Compound	System	Method	Remark	lg(r_net / s⁻¹) per site, competing pathways excluded, T = 150 °C	lg(r_net / s⁻¹) per site, competing pathways excluded, T = 250 °C	lg(r_net / s⁻¹) per site, competing pathways excluded, T = 350 °C
methyl-functionalized amorphous SiO2 (model of SiOCH) with 2.8 Si-CH3/nm² and 1.4 OH/nm²	reaction [C8H17O3P]H* + RuO4 → [C8H17O3P]ORuO2(OH)* at a full inhibitor layer of octylphosphonic acid (bound by OctPO3H2 + OH* → PC8H18O3* + H2O; 0.7 per nm²), supercell area 1.45 nm², p_gas = 10 Pa	transition-state theory on ωB97M-V//r²SCAN+rVV10	not checked against measurements; its electronic state is in doubt; one patch of a glass that a learned potential made; the slab may have a lower form; with estimated vibrations	-6.6	-5.2	-4.2